the NbF4 + F⁺ + 2e⁻ channel in the electron ionization of gas-phase NbF5 was studied in PBE0-D3(BJ)//ωB97X-D3(BJ) (remark: not checked against measurements), where its thermochemical onset at 0 K equals 22.61 eV. the gas-phase ion-pair formation e⁻ + SiH2Me → SiHMe⁺ + H⁻ + e⁻ was studied in PBE0-D3(BJ)//ωB97X-D3(BJ) (remark: not checked against measurements), where its thermochemical onset at 0 K equals 10.54 eV. Within ωB97M-V//ωB97X-D3(BJ), the gas-phase dissociative ionization e⁻ + SiMe3(OtBu) → SiMe3 + OtBu⁺ (rearranged) + 2 e⁻ (remark: not checked against measurements) is found to have a thermochemical onset at 0 K of 10.96 eV. Within ωB97M-V//ωB97X-D3(BJ), the SiF2I + Cl⁺ + 2e⁻ channel in the electron ionization of gas-phase SiF2ClI (remark: not checked against measurements) is found to have a thermochemical onset at 0 K of 17.82 eV.